{"formula": "rhombohedral thallous oxide", "sg": "R-3m", "case": "2D form, thickness of 2 layers", "xc": "rev-vdW-DF2", "average nearest-neighbor distance [Å]": 2.551, "geometric thickness (center to center of the outermost atoms) [Å]": 9.473, "average interlayer spacing [Å]": 6.430}
{"formula": "monoclinic Ag2Al(001)", "sg": "C2/c", "case": "4.6-Å-thick slab", "xc": "DFT (r2SCAN)", "average nearest-neighbor distance [Å]": 2.780, "slab thickness between the outermost nuclei [Å]": 2.483, "smallest interatomic separation [Å]": 2.775}
{"formula": "trigonal As6GaIn5", "sg": "P3m1", "case": "point defect P_As (site 6 of 6), on 1 of 18 sublattice sites", "xc": "DFT-PBEsol", "substitution energy [eV]": -0.04}
{"formula": "tetragonal AgSe4Zr2", "sg": "I41/amd", "case": "point defect Sb_Ag, on 1 of 4 sublattice sites", "xc": "DFT-PBEsol", "N(E) within ~0.4 eV of EF [states/eV per atom]": 0.560}
{"formula": "tetragonal Co8In(001)", "sg": "I4/mmm", "case": "3.6-Å-thick slab", "xc": "DFT (r2SCAN)", "E_surf [J/m^2]": 1.99}
{"formula": "Ru6CoAg", "sg": "P4/mmm", "case": "Au substituting for Co, 1 in 4", "xc": "hybrid DFT (HSE06)", "N(E) within ~0.4 eV of EF [states/eV per atom]": 0.862}
{"formula": "tetragonal Ir2TaZr", "sg": "P4/mmm", "case": "neutral point defect Zr_Ta, simulation box of 32 atoms", "xc": "DFT (r2SCAN)", "average outward movement of the atoms coordinating the defect site [Å]": 0.038, "largest displacement magnitude among host-lattice atoms [Å]": 0.065}
{"formula": "rhombohedral Mo3N2(10-11)", "sg": "R-3c", "case": "6.2-Å-thick slab", "xc": "BEEF-vdW", "N(E) within ~0.2 eV of EF [states/eV per atom]": 0.659}